DFT results

Ba-substituted polar orthorhombic ZrO₂ with Ba on 3.12% of cation sites and 1.56% of the O sites vacant to compensate it, (001) film, in-plane biaxial strain +3%, a single quasi-random Zr₃₁BaO₆₃ configuration | r2SCAN+rVV10 | volume per cation site: 35.73 Å³ | mean polar displacement of the anions from their fluorite sites: 0.237 Å | mean in-plane stress (positive if tensile): 9.9 GPa
polar orthorhombic (Pca21) Hf0.5Zr0.5O2 with Ca on 3.12% of the cation sites and compensating vacancies on 1.56% of the O sites, clamped to the polar phase's (111) plane at -3% biaxial strain, in its own lowest orientation, one quasi-random Zr16Hf15CaO63 cell | r2SCAN+rVV10 | volume per cation site: 32.59 Å³ | mean in-plane stress (positive if tensile): -12.5 GPa
Y-substituted polar orthorhombic Hf₀.₅Zr₀.₅O₂ with Y on 6.25% of cation sites and 1.56% of the O sites vacant to compensate it, (111) film, in-plane biaxial strain +3%, a single quasi-random Hf₁₅Zr₁₅Y₂O₆₃ configuration | r2SCAN+rVV10 | volume per cation site: 34.95 Å³ | mean polar displacement of the anions from their fluorite sites: 0.222 Å | mean in-plane stress (positive if tensile): 8.1 GPa
Ba-substituted polar orthorhombic Hf₀.₅Zr₀.₅O₂ with Ba on 3.12% of cation sites and 1.56% of the O sites vacant to compensate it, (111) film, in-plane biaxial strain 0%, a single quasi-random Zr₁₆Hf₁₅BaO₆₃ configuration | r2SCAN+rVV10 | volume per cation site: 33.80 Å³ | mean polar displacement of the anions from their fluorite sites: 0.290 Å | mean in-plane stress (positive if tensile): -0.2 GPa
polar orthorhombic (Pca21) HfO2 with La on 12.5% of the cation sites and Ta on 12.5% of the cation sites, stress-free, one quasi-random Hf24La4Ta4O64 cell | r2SCAN+rVV10 (remark: the polar phase is strongly distorted) | volume per cation site: 34.97 Å³ | mean polar displacement of the anions from their fluorite sites: 0.180 Å
Gd-substituted polar orthorhombic Hf₀.₅Zr₀.₅O₂ with Gd on 6.25% of cation sites and 1.56% of the O sites vacant to compensate it, film orientation (111), +1% biaxial strain, single quasi-random Hf₁₅Zr₁₅Gd₂O₆₃ supercell, lowest unconstrained path located for switching 32 formula units | r2SCAN+rVV10 (remark: 4f levels left out) | volume per cation site (at the transition state): 34.12 Å³ | calculated band gap (at the transition state): 4.18 eV
polar orthorhombic (Pca21) ZrO2 with Y on 3.12% of the cation sites and F on 1.56% of the anion sites, stress-free, one quasi-random Zr31YO63F cell, lowest unconstrained path found for polarization reversal in 32 formula units | r2SCAN+rVV10 | volume per cation site (at the transition state): 34.15 Å³ | calculated band gap (at the transition state): 4.66 eV
polar orthorhombic (space group No. 29) HfO₂ co-substituted with Gd (6.25% of cation sites) and Ti (3.12% of cation sites) plus compensating O-site vacancies (1.56% of O sites), stress-free, one SQS (Hf₂₉Gd₂TiO₆₃), homogeneous switching, polar layers become spacers and spacers become polar | r2SCAN+rVV10 (remark: another path to the same state is lower; 4f levels left out) | volume per cation site (at the transition state): 35.56 Å³ | calculated band gap (at the transition state): 3.59 eV
Pca2₁ Hf₀.₅Zr₀.₅O₂ with 6.25% Ce on the cation sites, (111) layer under equibiaxial strain of -2%, one Hf₁₅Zr₁₅Ce₂O₆₄ special quasi-random cell, domain-wall-free polarization reversal through the tetragonal phase | r2SCAN+rVV10 | volume per cation site (at the transition state): 33.59 Å³ | calculated band gap (at the transition state): 2.69 eV
polar orthorhombic (Pca21) HfO2 with Er on 12.5% of the cation sites and compensating vacancies on 3.12% of the O sites, stress-free, one quasi-random Hf28Er4O62 cell, uniform polarization reversal with the polar and spacer layers swapping roles | r2SCAN+rVV10 (remark: 4f levels left out) | volume per cation site (at the transition state): 33.79 Å³ | calculated band gap (at the transition state): 4.43 eV
Sc-substituted polar orthorhombic Hf₀.₅Zr₀.₅O₂ with Sc on 6.25% of cation sites and 1.56% of the O sites vacant to compensate it, Hf₁₅Zr₁₅Sc₂O₆₃ SQS supercell, one configuration, matched to the polar phase's (001) plane at 0% biaxial strain, own lowest-energy orientation | r2SCAN+rVV10 | volume per cation site: 33.51 Å³ | mean in-plane stress (positive if tensile): 0.0 GPa
tetragonal (P42/nmc) Hf0.75Zr0.25O2 with Sr on 3.12% of the cation sites and compensating vacancies on 1.56% of the O sites, stress-free, one quasi-random Hf23Zr8SrO63 cell | r2SCAN+rVV10 (remark: the tetragonal cell is distorted, and is tetragonal only on average) | volume per cation site: 33.35 Å³